Simulation summary

PBEsol run on La2Y2O4TeSe in Amm2, no. 38, +2% biaxial strain in the (001) plane, other dimensions held finished: lowest zone-center optical phonon frequency (negative if imaginary) = 43.10 1/cm, ⟨ε∞⟩ = 6.718, static refractive index n(0) averaged over directions = 2.592